Within r²SCAN on HSE06 geometries, the $\mathrm{N_{O}}$–$\mathrm{Zr_{Al}}$ pair in α-aluminum(III) oxide [R$\bar{3}$c, rhombohedral] (charge -1, spin 1/2, about C1 symmetry, nucleus: O with 3 Al at 1.81 to 2.04 Å and 1 Zr at 2.22 Å, 2.22 Å from the atom with the most spin) (remark: the sign means little, as η is near 1) is found to have a ¹⁷O quadrupole coupling constant of 2.42 MHz.
An O atom (bonded to 1 Ga and 3 Zn; to 2 Ga and 2 Zn without the defect; 1.87 Å from the defect) at an O vacancy (charge +2; the missing O was bonded to 4 Zn; nearest metals Zn at 1.9 Å, Zn at 2.1 Å, Zn at 2.4 Å, Zn at 3.0 Å and Zn at 3.3 Å) in amorphous Ga-Zn oxide (Ga:Zn = 1:2) was studied in HSE06 on r²SCAN geometries (remark: such values missed their lab check; a learned potential made the glass; the sign means little, as η is near 1), where its C_Q(¹⁷O) equals -2.82 MHz.
Within r²SCAN on r²SCAN+rVV10 geometries, a Mg atom (bonded to 6 C, and to O of the surface) of intact adsorbed MgCp2 on dried a-SiO$_{2}$ with strained, exposed Si atoms and 1.4 free OH groups per nm² (coverage 0.69 × 10¹⁴ cm⁻²) (remark: one small patch, and a learned potential made the glass; the surface is metastable, as it has a lower form; partly dissociated, with a bond stretched by over 18%; at best metastable, as a reacted form is lower) is found to have a ground-state Bader charge of Mg of 1.66 e, a Bader charge of Mg with the core hole (hole charge included) of 2.09 e and a number of electrons gained by the adsorbate on core-hole formation from Bader analysis, which overestimates the charge transfer of 0.14.
An O atom (bonded to 2 Ga and 2 Zn; 3.61 Å from the defect) at interstitial H (charge +1; as a hydroxyl; nearest metals Ga at 2.4 Å, Zn at 2.6 Å, Zn at 2.6 Å, Ga at 2.6 Å and Zn at 2.7 Å) in a-Ga-Zn-O (cation ratio Ga:Zn = 1:1) was studied in HSE06 on r²SCAN geometries (remark: such values missed their lab check; a learned potential made the glass), where its C_Q(¹⁷O) equals 4.89 MHz.
The reaction Si-O + HF → Si-F + H-O of one molecule with one Si-O bond in amorphous Na$_{2}$Si$_{2}$O$_{5}$ network (3-bond average, typical sites) was studied in r²SCAN on r²SCAN+rVV10 geometries (remark: barely checked against measurements; a learned potential made the glass; probably about 0.2 eV too low, to judge by coupled cluster on molecules; the search is unsure in glasses with a metal; at some sites a higher saddle may lie on the way), where its E$_{TS}$ (vs. free gas + empty glass) equals 0.85 eV.
Within r²SCAN ΔSCF on r²SCAN+rVV10 geometries, a C atom (bonded to 2 H and 2 C; one of 2 alike) of intact adsorbed tricarbonyl(1,3-cyclohexadiene)ruthenium on Mo(110) surface with a 1/2 ML (2×1) oxygen overlayer in threefold sites (coverage 0.89 × 10¹⁴ cm⁻²) (remark: not checked against measurements; a bond of the surface opens) is found to have an initial-state part of the C 1s shift (relative to C bonded to 2 H and 2 C in gaseous Ru(chd)(CO)3, after adding the adsorbate-free surface's work function) of 1.06 eV.
Within RPBE on r²SCAN geometries, $\mathrm{Y_{V}}$ in divanadium nitride [P$\bar{3}$1m, trigonal] (element-rich limits at μ$_{i}$ = μ$_{i}$(pure element) or where a vacancy formation energy reaches zero, other compounds neglected) (remark: not checked against measurements) is found to have a heat of solution of bulk yttrium at the V-rich limit of 2.15 eV and a heat of solution of bulk yttrium at the N-rich limit of 0.87 eV.
a 6-layer stack of WSe2 in AbA BcB CaC AbA BcB AbA stacking (sites lettered from the bottom, anions in capitals) was studied in r²SCAN+rVV10 (remark: not checked against measurements), where its average electrostatic potential at the atoms of layer 2 relative to those of layer 1 (layers numbered from the bottom) equals -40.1 mV, its sheet density of electrons donated by layer 1 to layer 2 above equals 1.34 ×10¹² cm⁻², its average electrostatic potential at the atoms of layer 3 relative to those of layer 2 (layers numbered from the bottom) equals -48.6 mV, its sheet density of electrons donated by layer 2 to layer 3 above equals 1.45 ×10¹² cm⁻², its average electrostatic potential at the atoms of layer 4 relative to those of layer 3 (layers numbered from the bottom) equals -49.0 mV and its sheet density of electrons donated by layer 3 to layer 4 above equals 1.45 ×10¹² cm⁻².
(In, F) co-substituted perovskite BaTiO$_{3}$ (1 In on Ti sites and 1 F on O sites per 8 formula units) (most stable configuration found, fully relaxed, P1 symmetry, pseudocubic a ≤ b ≤ c) was studied in PBEsol on r²SCAN+rVV10 geometries (remark: not checked against measurements), where its mean Born dynamical charge of barium in the a direction equals 2.78 e, its mean Born effective charge Z*$_{bb}$ of Ba equals 2.78 e, its mean Z*$_{cc}$(Ba) equals 2.84 e, its mean Born dynamical charge of titanium in the a direction equals 6.04 e, its mean Born effective charge Z*$_{bb}$ of Ti equals 5.80 e and its mean Z*$_{cc}$(Ti) equals 5.52 e.
Within r²SCAN on r²SCAN+rVV10 geometries, intact adsorbed H2S on bare monoclinic HfO2(001) (coverage 0.95 per nm²) (remark: the surface is metastable, as it has a lower form; at best metastable, as a reacted form is lower) is found to have an E$_{vac}$(with adsorbate) − E$_{vac}$(without adsorbate) of -0.32 eV.
Within LAK with a full core hole on r²SCAN geometries, an O atom (neighbours Ga at 1.92 Å (which has 4 O), Ga at 1.93 Å (4 O), Zn at 2.22 Å (4 O), Zn at 2.25 Å (4 O); 1.72 Å from the defect) at an O vacancy (charge +2; the missing O was bonded to 2 Ga and 1 Zn; nearest metals Ga at 2.0 Å, Zn at 2.1 Å, Zn at 2.7 Å, Ga at 3.2 Å and Ga at 3.2 Å) in amorphous indium gallium zinc oxide with an atomic ratio of In:Ga:Zn = 2:3:1 (broadened by 1 eV, energy scale aligned to the experimental peak of ZnO) (remark: not checked against measurements; a learned potential made the glass; includes a lasting rearrangement of the glass) is found to have an O K-edge XANES peak height (absolute cross section, peak 1 of 2) of 1.48 Mb and an O K-edge XANES peak height (absolute cross section, 2nd of 2 peaks) of 1.00 Mb.
the wet-etch step in which aqueous HF$_{2}$⁻ with NH$_{4}$⁺ cleaves the Ge-Ge bond of GeH(GeH$_{3}$)(OH)-GeH$_{3}$ (cluster model of Ge) (1 M pre-complexed etchant, +3 explicit H2O, direct reaction, no adduct formed) was studied in ωB97M-V/C-PCM//B3LYP-D4 (remark: this method missed its lab check; the change with temperature is unreliable; a lower path may exist; ωB97M-V's barriers for Ge and SiGe are far above those from measured etch rates), where its log₁₀(k$_{TST}$/s⁻¹) per bond (80 °C, [preassociated etchant] = 1 M) equals -9.1.
An O atom (bonded to 4 Zn; 3.99 Å from the defect) at interstitial H (charge +1; as a hydroxyl; nearest metals Zn at 2.5 Å, Zn at 2.5 Å, Ga at 2.7 Å, Zn at 2.9 Å and Zn at 3.3 Å) in a-Ga-Zn-O (cation ratio Ga:Zn = 1:5) was studied in LAK on r²SCAN geometries (remark: such values missed their lab check; a learned potential made the glass; the sign means little, as η is near 1), where its C_Q(¹⁷O) equals 1.25 MHz.
Ca-substituted Pbca Hf$_{0.75}$Zr$_{0.25}$O$_{2}$ (antipolar orthorhombic), Ca/(all cations) = 6.25%, compensating O vacancy site fraction = 3.12% (fully relaxed Hf$_{23}$Zr$_{7}$Ca$_{2}$O$_{62}$ supercell, one special quasi-random structure) was studied in DFT (r2SCAN) (remark: not checked against measurements), where its energy relative to the polar orthorhombic Pca2_1 phase equals -19.8 meV per formula unit.
An O atom (bonded to 2 In and 2 Zn; 3.50 Å from the defect) at interstitial H (charge -1; as H on metal; nearest metals Zn at 1.6 Å, Zn at 1.7 Å, In at 2.9 Å, In at 3.3 Å and Zn at 3.6 Å) in a-In-Zn-O (cation ratio In:Zn = 2:1) was studied in DFT (r2SCAN) (remark: such values missed their lab check; a learned potential made the glass; usually not the lowest form at this charge; includes a lasting rearrangement of the glass), where its C_Q(¹⁷O) equals 1.47 MHz and its EFG asymmetry parameter η equals 0.47.
Within r²SCAN + transition-state theory, a-In$_{2}$O$_{3}$ with interstitial H (180-atom supercell, sample 7) (remark: a learned potential made the glass; the activation energy is too high, to judge by measurements) is found to have a log10 diffusion coefficient (cm²/s) of the defect with charge +1 at T = 100 °C of -20.1, a log10 diffusion coefficient (cm²/s) of the defect with charge +1 at T = 200 °C of -16.3 and a log10 diffusion coefficient (cm²/s) of the defect with charge +1 at T = 300 °C of -13.8.
Within transition-state theory on r²SCAN+rVV10, a single Ta adatom on the Mg(0001) surface (remark: this method missed its lab check on barriers; only a scale, as the barrier is under 3 kT) is found to have a hopping rate per path in the easiest direction at 25 °C of 1.5e+11 s⁻¹, a hopping rate per path in the easiest direction at 100 °C of 2.3e+11 s⁻¹, a hopping rate per path in the easiest direction at 250 °C of 3.8e+11 s⁻¹ and a hopping rate per path in the easiest direction at 400 °C of 5e+11 s⁻¹.
hexagonal AlN (P63mc) in which Se substitutes for 1.39% of the N (dopant concentration 6.7×10²⁰ cm⁻³) (neutral dopants in periodic images, cell of undoped host at r2SCAN, C$_{s}$, no SOC) was studied in LAK on r²SCAN geometries (remark: not checked against measurements), where its Se character of the CBM equals 0.4 % and its energy of the minority-spin conduction band edge relative to the majority-spin edge equals -0.133 eV.
Within DFT (r2SCAN), ZnO [P63mc] (wurtzite structure, in compression along [2-1-10], other stresses relaxed) is found to have a minimum Christoffel stiffness over all directions and polarizations (12% strain in compression) of 5.6 GPa.
The band of the Si-H stretch of SiH bonded to three Si (2 modes per cell) at the reacting site after the step SnH4(g) → SnH3* + H* (at two bonded surface atoms (bare Si and bare Si)) on (110)-oriented silicon with hydrogen surface termination outside the reaction site (cell area 1.3 nm²) was studied in DFT-PBEsol (remark: not checked against measurements; the product may have lower forms), where its IR intensity per cell from the dynamic dipole normal to the surface equals 11 km/mol.
adsorbed CH$_{3}$CH$_{2}$OH → adsorbed CH$_{3}$CHOH + adsorbed H on Ru(0001) bearing 3.1 Me-amd ligands per nm² (1.59 nm² cell, Me-amd: N,N'-dimethylacetamidinate) was studied in harmonic transition-state theory on rev-vdW-DF2 (remark: this method missed its lab check on clean surfaces' barriers), where its log10 of the rate constant of the forward reaction in s⁻¹ at 200 °C equals 2.3, its log10 of the rate constant of the forward reaction in s⁻¹ at 300 °C equals 4.0, its log10 of the rate constant of the forward reaction in s⁻¹ at 400 °C equals 5.2, its log₁₀(k_−1/s⁻¹), reverse step, per site with θ = 1 for each reacting adsorbate, T = 300 °C equals 7.7 and its log10 of the reactive sticking coefficient at 300 °C, neglecting site blocking by the layer equals -8.7.
An O atom (neighbours Zn at 1.94 Å (which has 4 O), Zn at 1.96 Å (4 O), Zn at 1.99 Å (4 O), Zn at 2.00 Å (4 O)) in amorphous indium gallium zinc oxide with an atomic ratio of In:Ga:Zn = 5:1:6 (quenched, defect-free, sample ID 6, 1 eV broadening applied, energy calibrant: measured ZnO peak) was studied in r²SCAN with half a core hole (remark: not checked against measurements; a learned potential made the glass), where its O K-edge XANES peak height (absolute cross section, peak 1 of 2) equals 1.06 Mb and its O K-edge XANES peak height (absolute cross section, 2nd of 2 peaks) equals 1.12 Mb.
the initial complex of TiH$_{2}$I$_{2}$ with AlH$_{3}$ on the gas-phase ligand-exchange pathway to TiH$_{3}$I + AlH$_{2}$I (in the singlet electronic state) was studied in ωB97X-D3(BJ), where its Al–I distance (bond formed in the reaction) equals 4.30 Å and its Mayer bond order of the Al–I bond formed in the reaction equals 0.00.
t-Hf$_{0.5}$Zr$_{0.5}$O$_{2}$ (space group P42/nmc) co-doped with 6.25% La and 6.25% Gd on cation sites plus 3.12% compensating V_O per O site (fully relaxed Hf$_{14}$Zr$_{14}$La$_{2}$Gd$_{2}$O$_{62}$ supercell, one special quasi-random structure) was studied in r²SCAN+rVV10 (remark: this method missed its lab check; the tetragonal cell is distorted, and is tetragonal only on average), where its average low-frequency dielectric constant at constant strain equals 37.7, its smallest principal static relative permittivity, strain-clamped equals 24.3, its ε$_{2}$^S (static, ε$_{1}$^S ≤ ε$_{2}$^S ≤ ε$_{3}$^S, principal values) equals 36.6 and its highest principal component of the static clamped-strain permittivity equals 52.2.
Within optB88-vdW//rev-vdW-DF2, the reaction RuCl2(CO)3* → RuCl2(CO)2* + CO* on Ru/Si-terminated CsCl-type RuSi(110) precovered with 16.5 Ru per nm² (0.97 nm² cell) (remark: the same calculation in rev-vdW-DF2 missed its lab check on clean surfaces' barriers; the program warned about an electronic state; an adsorbed state may be short-lived; it may split as it lands; the surface itself rearranges) is found to have an E$_{a}$ from the adsorbed reactant of 0.36 eV.
An N atom (bonded to 3 Si, and to Si of the surface) of intact adsorbed trisilylamine on bare Si0.5Ge0.5(100), with buckled dimers (p(2×2)) (coverage 0.82 per nm²) was studied in r²SCAN on r²SCAN+rVV10 geometries (remark: one random arrangement of the alloy; at best metastable, as a reacted form is lower), where its ground-state Bader charge of N equals -2.36 e, its Bader charge of N with the core hole (hole charge included) equals -1.81 e and its number of electrons gained by the adsorbate on core-hole formation from Bader analysis, which overestimates the charge transfer equals 0.29.
Al(CH3)3 adsorbed on Al/Rh-terminated RhAl(110) precovered with 7.9 CH3 per nm² (1.01 nm² cell) was studied in r²SCAN+rVV10//rev-vdW-DF2 (remark: the same calculation in rev-vdW-DF2 missed its lab check on clean surfaces; an adsorbed state may be short-lived; it binds differently on the clean surface), where its change in E$_{ads}$ with respect to the pristine surface (positive = less strongly bound) equals 1.04 eV.
Within PBEsol on HSE06 geometries, a Si vacancy with added 2 H (charge 0; 2.5 Å into the Si0.75Ge0.25 from the Si0.75Ge0.25/SiO2 interface at the channel's upper face; nearest its centre are H at 0.9 Å, H at 0.9 Å and Si at 2.3 Å) in a stack of Si$_{0.75}$Ge$_{0.25}$(001) channel strained to Si with HfO$_{2}$/SiO$_{2}$ as gate dielectric (remark: atoms' shifts narrowly missed their lab check; one small model of the interface; the alloy is an ordered stand-in) is found to have a defect-induced Si 2p core-level binding-energy shift without final-state effects, for an individual atom 4.3 Å from the defect centre of -0.09 eV, a defect-induced Si 2p core-level binding-energy shift without final-state effects, for an individual atom 4.4 Å from the defect centre of -0.08 eV and a defect-induced Si 2p core-level binding-energy shift without final-state effects, for an individual atom 4.5 Å from the defect centre of -0.10 eV.
Within r²SCAN+rVV10, FE Hf$_{0.5}$Zr$_{0.5}$O$_{2}$(111) (Pca2_1) between (111)-oriented iridium plates with no voltage across them (6 cation planes thick, ordered alloy, fcc Ir strained to fit the film, abrupt single-domain model, polarization counted from cubic fluorite, with 1/2 H added for each outermost cation at its top interface, polarized toward the top interface) (remark: not checked against measurements) is found to have an out-of-plane polarization at the film center normalized to the bulk value of 101 %.
An O atom (neighbours Ga at 1.86 Å (which has 4 O), Ga at 2.03 Å (5 O), Ga at 2.13 Å (5 O), Ga at 2.17 Å (5 O)) in amorphous In-Ga oxide (In:Ga = 1:5) (defect-free, quenched sample 1, 1 eV broadening, energy scale calibrated to ZnO's measured peak) was studied in LAK with a full core hole on r²SCAN geometries (remark: not checked against measurements; a learned potential made the glass), where its O K-edge XANES peak height (absolute cross section, peak 1 of 4) equals 1.32 Mb, its O K-edge XANES peak height (absolute cross section, 2nd of 4 peaks) equals 0.84 Mb, its O K-edge NEXAFS cross section at the 3rd of 4 maxima equals 0.65 Mb and its O K-edge NEXAFS peak height (absolute cross section, 4th of 4 peaks) equals 0.39 Mb.
An O atom (bonded to 1 Ga and 2 Zn; 2.64 Å from the defect) at an O vacancy (charge +2; the missing O was bonded to 2 In and 2 Zn; nearest metals In at 2.3 Å, In at 2.5 Å, Zn at 2.5 Å, Zn at 2.7 Å and Zn at 2.8 Å) in amorphous indium gallium zinc oxide with an atomic ratio of In:Ga:Zn = 5:1:3 was studied in DFT (r2SCAN) (remark: such values missed their lab check; a learned potential made the glass; includes a lasting rearrangement of the glass), where its C_Q(¹⁷O) equals -2.70 MHz and its EFG asymmetry parameter η equals 0.78.
Within PBE0-D3(BJ)//ωB97X-D3(BJ), the gas-phase dissociative ionization e⁻ + RuH(iPr-amd)(CO)2 → RuH(CO)2 + iPr-amd⁺ (rearranged) + 2 e⁻ (iPr-amd: N,N'-diisopropylacetamidinato) (remark: not checked against measurements) is found to have a thermochemical reaction threshold ΔE(0 K) of 9.76 eV.